(001)-oriented Co₄CuSe₈ surface in F4̄3m, 4.9 Å thick film
functional: r2SCAN+rVV10
near-Fermi-level density of states (DOS, window half-width ≈ 0.2 eV): 0.848 states/eV per atom

MgMo₄Ir₅ in P4/mmm
functional: HSE03
near-Fermi-level density of states (DOS, window half-width ≈ 0.2 eV): 0.442 states/eV per atom

NbW in Amm2, (010) surface, 9.6 Å film
functional: r²SCAN
near-Fermi-level density of states (DOS, window half-width ≈ 0.2 eV): 0.971 states/eV per atom

CrGa₂S₄ in P3̄m1
functional: LDA
near-Fermi-level density of states (DOS, window half-width ≈ 0.2 eV): 0.236 states/eV per atom
spin polarization ratio near the Fermi energy: -84.71 %
max. atomic spin moment ms: 1.922 μB